Calculated properties

formula & space group & system & functional & remark & width-normalised ballistic conductance for a chemical potential shift of -0.2 eV [G₀/nm] & width-normalised ballistic conductance for a chemical potential shift of -0.1 eV [G₀/nm] & width-normalised ballistic conductance for a chemical potential shift of +0.1 eV [G₀/nm] & width-normalised ballistic conductance for a chemical potential shift of +0.2 eV [G₀/nm] \\
\hline
TiSi2 & Fddd & free-standing 2.34 nm thick (001) film, with a the shortest axis and c the longest, 11 atomic layers, 300 K, current along [100] & RPBE on rescaled r2SCAN geometries & not checked against measurements & 17.8 & 16.4 & 16.4 & 18.0 \\
cobalt monosilicide & P2_13 & unsupported (100) film with a thickness of 1.31 nm, made, 24 atomic layers, both surfaces Co/Si-terminated and cut 0.87 Å above the next Co/Si plane, T = 300 K, transport along the higher-conductivity in-plane <100> direction & PBEsol + non-self-consistent spin-orbit coupling on rescaled r2SCAN geometries & not checked against measurements; functionals differ widely on its moments & 4.67 & 4.26 & 4.84 & 4.24 \\